Calculated properties

We ran r²SCAN on monoclinic intermetallic Y6RuIn3 (P2_1/m) and found that its density of states at the Fermi level is 0.52 per eV per atom.